Simulation summary

Formula  Symmetry  System  Functional  Atomic volume [Å3/atom]
CuAgHgSnSe2Te2  No. 5  +0.8% biaxial strain in the (010) plane  DFT-PBEsol  28